Calculated properties

We ran r2SCAN+U on GaCrVO₆ (P4₂nm) and found that its mean Cr spin magnetic moment including the spin polarization it induces is 2 μ_B.
We ran r²SCAN on V2Zn3 (I4/mmm) (remark: With all its spins parallel, the crystal lies 166 meV per spin above this order in r2SCAN, which is far less than in the model. So its spins don't follow the model, and none of these values can be relied on) and found that its mean V spin magnetic moment including the spin polarization it induces is 1.74 μ_B.
We ran r²SCAN on CuNiS2 (P-4m2) and found that its mean Ni spin magnetic moment including the spin polarization it induces is 1.31 μ_B.
We ran r2SCAN+U on InCrO₃ (R-3) and found that its mean Cr spin magnetic moment including the spin polarization it induces is 3 μ_B.